Computed values

| crystal | space group | case | functional | remark | result |
|---|---|---|---|---|---|
| monoclinic HfO2 | P2_1/c | complex formed by a Nb atom occupying a Hf lattice site and interstitial F, charge +1, spin 1/2, about C1 symmetry, nucleus: Nb with 7 O at 1.90 to 2.28 Å, part of the defect, 3.88 Å from the atom with the most spin | PBEsol on HSE06 geometries | not checked against measurements | ⁹³Nb quadrupolar coupling constant (CQ) -72.0 MHz |
| elementary step SiH3Cl* → SiH3* + Cl* on RuSi(110) (CsCl structure, Ru/Si termination) precovered with 12.3 F nm⁻² | - | lateral cell area: 0.97 nm² | r²SCAN+rVV10//rev-vdW-DF2 | not checked against measurements; the surface itself rearranges; the layer rearranges into a lower form than its reference; an adsorbed state may be short-lived; it may split as it lands; the layer has a lower arrangement that the search missed; may include a further rebuilding of the surface | ΔE_rxn (species adsorbed separately) 0.06 eV |
| MgAl2O4 spinel | - | Ti atom occupying a Mg lattice site, μi = μi(pure element) for every species | HSE06 | a hybrid suits this metal reservoir poorly; not checked against measurements | formation energy (EF = Eg/2) 0.17 eV; q minimizing the formation energy E_f(q) at EF = Eg/2 above the VBM 2 e; formation energy E_f of the defect with charge +2 for a Fermi level at the top of the valence band -7.01 eV; formation energy E_f of the defect with charge +1 for a Fermi level at the top of the valence band -3.42 eV; formation energy E_f of the defect with charge 0 for a Fermi level at the top of the valence band 1.87 eV |
| In-Ga-O in the amorphous phase (In:Ga at. ratio 1:2) | - | In atom (bonded to 6 O; 3.19 Å from the defect) at interstitial H (charge +1; as a hydroxyl; nearest metals Ga at 2.5 Å, In at 2.9 Å, In at 2.9 Å, Ga at 3.0 Å and Ga at 3.2 Å) | r2SCAN | such values missed their lab check, which had only other elements; a learned potential made the glass; the structure isn't a minimum in HSE06; the sign means little, as η is near 1 | ¹¹⁵In quadrupolar coupling constant C_Q 188 MHz; electric-field-gradient (EFG) asymmetry η 0.93 |
| monoclinic Ga2O3 | - | S atom occupying an O lattice site, charge +1, spin 1/2, on the O site with 3 Ga at a mean 1.91 Å, about C1 symmetry, nucleus: O with 3 Ga at 1.85 to 1.92 Å, 3.24 Å from the atom with the most spin | HSE06 | this charge is never the stable one | integrated p spin density inside the atomic PAW sphere 0.023 electrons |
| LaCl3(10-10) | - | reaction La* + 3 Cl* + 2 C2H6(g) → La vacancy + LaCl(C2H5)2(g) + 2 HCl(g) at a top La atom (originally bonded to 8 Cl), A = 1.96 nm² per surface cell | r²SCAN+rVV10 | this method missed its lab check on which materials etch | overall reaction energy per removed atom 10.28 eV |
| clean Si0.5Ge0.5(100) p(2x2) slab with tilted dimers | - | one impact of a neutral 15 eV Ar atom, perpendicular impact, aimed 0.80 Å laterally from a surface Ge atom at the very top and 1.81 Å from a deeper Ge atom 1.5 Å beneath the top, 0 K slab | r²SCAN molecular dynamics | one trajectory, not a mean | maximum depth d_max of Ar below the topmost host atom (negative above it) -0.51 Å; projectile–Ge d_min over the whole run 1.73 Å; projectile–Si d_min over the whole run 2.12 Å; peak recoil kinetic energy of any single Si atom in the slab 1.64 eV; peak recoil kinetic energy of any single Ge atom in the slab 7.73 eV |
| 4H-SiC | - | Os atom occupying a Si lattice site, 4H polytype, charge +2, spin 1, on the quasi-cubic site of Si, about C3v symmetry, nucleus: C with 3 Si at 1.92 to 1.94 Å and 1 Os at 1.94 Å, 1.94 Å from the atom with the most spin, mean of 3 alike | DD-PBE0 on HSE06 geometries | - | A_iso(¹³C) -8.80 MHz; dipolar ¹³C hyperfine coupling constant T (A∥ = a_iso + 2T) -1.94 MHz; Voronoi atomic spin population ρ 0.072 electrons |
| polar orthorhombic (Pca21) Hf0.5Zr0.5O2 with Ge on 3.12% of the cation sites and Ti on 3.12% of the cation sites | - | stress-free, one Hf15Zr15GeTiO64 SQS, homogeneous ferroelectric reversal along the tetragonal-mediated path | r2SCAN | the same calculation in r2SCAN+rVV10 missed its lab check; real films switch at far lower fields | intrinsic coercive field from the maximum slope of the switching path, forward 8.7 MV/cm; Ec,int from the path's maximum slope, backward direction 10.9 MV/cm |
| the reaction Ir(EtCp)(chd)* → Ir(chd)* + (EtCp)* on Ir(111) precovered with 3.7 NH per nm² | - | 1.61 nm² cell, chd: 1,3-cyclohexadiene | RPBE//rev-vdW-DF2 | the layer has a lower arrangement that the search missed; the search may have missed a lower arrangement of the layer; DFT didn't follow the whole path; the saddle is mainly another motion than the bond's breaking; it binds differently on the clean surface; the clean surface's value is doubtful | transition-state destabilization relative to the clean surface, both energies referenced to the gas (positive = less stable) 1.21 eV |
| the reaction H2O2* → 2 OH* on Rh(111) precovered with 9.9 CO per nm² | - | 1.01 nm² cell | optB88-vdW//rev-vdW-DF2 | the same calculation in rev-vdW-DF2 missed its lab check on clean surfaces' barriers | intrinsic activation energy of the surface step, from the adsorbed reactant 0.16 eV; reverse barrier referenced to the products adsorbed separately 2.37 eV |
| Mg3CdTe4 | P-43m | As on Te's site, an ordered alloy | DD-RSH-CAM | a charge may not be stable; a further charge may be stable; this method missed its lab check | most positive stable charge 3 e |
| solid Sc(thd)3 | - | C2/c molecular crystal, primitive cell of 4 formula units, disorder represented by an ordered model | r²SCAN-D4//rev-vdW-DF2 | the same calculation in rev-vdW-DF2 missed its lab check on differences between like compounds; melting and decomposition are ignored; this method overstates metal-organics' vapor pressures, on average over tenfold | decimal logarithm of the saturated vapour pressure in Pa at 25 °C -3.3; decimal logarithm of the saturated vapour pressure in Pa at 125 °C 2.7; decimal logarithm of the saturated vapour pressure in Pa at 175 °C 4.6; decimal logarithm of the saturated vapour pressure in Pa at 225 °C 6.2; T_sub(P_vap = 1 Torr) 386 K |
| the aqueous cleavage of the Si-Si bond of SiH3-SiH3 (a cluster model of silicon) by HF | - | 4 further explicit waters, etchant at 1 mol/L, associative path | DLPNO-CCSD(T)/CBS//B3LYP-D4 plus ωB97M-V/SMD solvation | this method missed its lab check; a structure keeps a stray imaginary mode | free energy of activation ΔG_act (25 °C, max. rise from reactants or any prior minimum) 109.3 kJ mol⁻¹; log10(k_Eyring/s⁻¹) per bond at 25 °C with 1 mol/L etchant -6.4 |
| elementary step SiH4(ads) → SiH3(ads) + H(ads) on PF3-precovered (2.9 nm⁻²) δ-Ni2Si(100) with Ni termination, indexed in the b < a < c setting | - | lateral cell area: 1.05 nm² | optB88-vdW//rev-vdW-DF2 | the same calculation in rev-vdW-DF2 missed its lab check on clean surfaces' barriers; the layer rearranges into a higher form than its reference, and a lower one may exist | reverse barrier referenced to the products adsorbed separately 0.19 eV |
| polar orthorhombic (Pca21) Hf0.5Zr0.5O2 with Gd on 6.25% of the cation sites and compensating vacancies on 1.56% of the O sites | - | (001) film at +2% biaxial strain, one quasi-random Hf15Zr15Gd2O63 cell, uniform polarization reversal with oxygen crossing the cation planes, through Pbcm | r2SCAN | the same calculation in r2SCAN+rVV10 missed its lab check; real films switch at far lower fields | intrinsic coercive field from the maximum slope of the switching path, forward 17.0 MV/cm; Ec,int from the path's maximum slope, backward direction 16.6 MV/cm |
| reaction Ru(cymene)(tmm)* + O* → Ru(CH2C(CH)CH2)(cymene)* + OH* on Ru(0001) precovered with 7.5 O per nm² | - | 1.59 nm² cell, cymene: p-cymene, tmm: trimethylenemethane | optB88-vdW//rev-vdW-DF2 | the same calculation in rev-vdW-DF2 missed its lab check on clean surfaces' barriers | transition-state energy relative to the separately adsorbed reactants 0.89 eV |
| In-Zn-O in the amorphous phase (In:Zn at. ratio 5:1) | - | In atom (bonded to 5 O; 3.07 Å from the defect) at an O vacancy holding two H (charge +2; as one H on metal and a hydroxyl; the missing O was bonded to 3 In; nearest metals In at 1.9 Å, In at 2.2 Å, In at 2.7 Å, In at 3.1 Å and In at 3.3 Å) | r2SCAN | not checked against measurements; a learned potential made the glass; without the cell's charged background, about 0.2 eV higher per unit of positive charge; with the core hole its sign may differ | In 1s binding energy shift in the initial-state approximation, relative to the In mean in the pristine film 0.05 eV; In 1s BE shift (initial state only, same atom, defective minus pristine) 0.00 eV |
| bare RuAl(110) | - | ordered monolayer of the amine C10H6F17N (R-NH2 → RNH2*, R = 1H,1H,2H,2H-perfluorodecyl), 2.66 molecules per nm², 1 per cell | BEEF-vdW on rev-vdW-DF2 geometries | not checked against measurements; r2SCAN+rVV10's magnetism here may be an artefact | per-molecule reaction energy ΔEr (from the uncoated surface and gaseous reactant, ΔEr < 0 favorable) -1.59 eV; Φ_bare 4.91 eV |
| perovskite BaTiO3 with 1 Nd for Ba and 1 Al for Ti in 8 formula units | - | one quasi-random cell, stress-free, space group R3m | DD-PBE0 on r²SCAN+rVV10 geometries | not checked against measurements; 4f levels left out | computed bandgap energy 3.64 eV |
| Al(acac)(CH3)2(a) → Al(CH3)2(a) + acac(a) on copper (111) | - | acac: acetylacetonate | harmonic transition-state theory on optB88-vdW//rev-vdW-DF2 | the same calculation in rev-vdW-DF2 missed its lab check on barriers; DFT didn't follow the whole path | log10 of the rate constant of the forward reaction in s⁻¹ at 200 °C -3.4; log10 of the rate constant of the forward reaction in s⁻¹ at 300 °C -0.6; log10 of the rate constant of the forward reaction in s⁻¹ at 400 °C 1.4; common logarithm of the rate constant of the back reaction in s⁻¹ per site, at 300 °C and unit coverages 12.0; log10 of the reactive uptake coefficient per gas-surface collision at T = 300 °C -10.0 |
| CoSi2(111) without adsorbates, its outer trilayer consisting of one Co plane between two Si planes | - | surface Si atom (bonded to 3 Co and 2 Si, and to Cl of the adsorbate; 0.1 Å below the adsorbate-free surface's top heavy atom; one of 2 alike) beside intact adsorbed WOCl4, areal coverage of 0.91 per square nanometer | r²SCAN+rVV10 | partly dissociated, with a bond stretched by over 18%; at best metastable, as a reacted form is lower | shortest Si–Co bond length 2.27 Å; d_max(Si–Co) 2.32 Å; minimum Si–Si bond length 2.53 Å; largest bond length d(Si–Si) 2.61 Å; interatomic distance of the Si-Cl bond (substrate to adsorbate) 2.38 Å |
| surface step Al(CH3)2Cl(ads) → Al(CH3)Cl(ads) + CH3(ads) on Al/Ni-terminated NiAl(110) with a preadsorbed CH3 coverage of 7.5 nm⁻² | - | lateral cell area: 0.94 nm² | rev-vdW-DF2 | this method missed its lab check on clean surfaces' barriers; an adsorbed state may be short-lived; the layer has a lower arrangement that the search missed; the barrier may be far too high, as the path may not begin at the reactant's lowest pose; the saddle has no imaginary mode on a rigid slab; the layer rearranges into a higher form than its reference, and a lower one may exist | intrinsic activation energy of the surface step, from the adsorbed reactant 1.07 eV |
| arsenic vacancy near the interface between Al2O3 and In-terminated InAs(001) | - | 5.1 Å into the InAs from interface 1, the upper cation-terminated (001) face of InAs against Al2O3, at a site bonded to 4 In, Fermi level at the VBM of InAs, against grey As | HISS | one site in one model; not checked against measurements | ΔHf (q = +1) 2.54 eV; ΔHf (q = 0) 3.49 eV; ΔHf (q = -1) 4.26 eV; ΔHf (q = -2) 5.63 eV |